Task: estimate the r2SCAN+rVV10 result for Cd on Mo's site in 2H-MoTe2 (space group P63/mmc).
Answer: shortest Cd–Te separation, defect charge +2 2.83 Å and off-center distance of the Cd dopant, charge state +2 0.41 Å